monoclinic Au5Ag5Al2 (space group #12), nickel-on-aluminum substitution, 1 in 6
functional: PBEsol
remark: doubtful
substitution energy: 0.97 eV

cubic K3WS4 (space group #217), neutral potassium vacancy, 32-atom cell, from the pure elements
functional: HSE06
remark: doubtful: it includes the strain energy of another functional's geometry
formation energy: 0.73 eV